DFT results

Compound  System  Method  Remark  Binding energy E_b of the carbon 1s level with respect to the vacuum level of the surface without adsorbates (calibrated to one measured line) [eV]
hydroxylated α-cristobalite SiO2(101) (single silanols, 4.9 OH/nm²)  C atom (in a molecule with no bond to the surface; bonded to H and 2 C; one of 5 alike) of intact adsorbed PhSH, coverage 0.61 per nm²  r2SCAN ΔSCF on r2SCAN+rVV10 geometries  its lab check passed, but had no case like this  290.17